Calculations on Ba3P2O2S6 (P-3m1) with r2SCAN yield an electron effective mass of 0.54 m_0.